Calculated properties

Task: estimate the PET-OMat-S (machine-learned potential) result for a neutral Ni interstitial in rhombohedral Sc4RhNi2 (space group #166) (supercell size: 28 atoms, reference: pure elements).
Answer: formation energy -1.00 eV

Task: estimate the rev-vdW-DF2 result for a neutral Se-on-S antisite (site 1 of 3) in triclinic ordered HfS0.75Se0.75Te0.5 (space group #1) (supercell size: 24 atoms, reference: pure elements) (remark: doubtful: it includes the strain energy of another functional's geometry).
Answer: formation energy 0.49 eV